First-principles data

With PBEsol ΔSCF on r2SCAN+rVV10 geometries, we obtain for a C atom (in C12H29O4Zr; bonded to H, O and 2 C; C-O 1.46 Å, C-C 1.51 Å) of reacted Zr(OiPr)4 (turned into C12H29O4Zr (with H from the slab, on O)) on hydroxylated α-cristobalite SiO2(101) (single silanols, 4.9 OH/nm²) (0.61 nm⁻² coverage) (remark: not checked against measurements; other products may be lower) a core-level C 1s binding-energy shift (relative to C bonded to H, O and 2 C in gaseous Zr(OiPr)4) of 0.20 eV.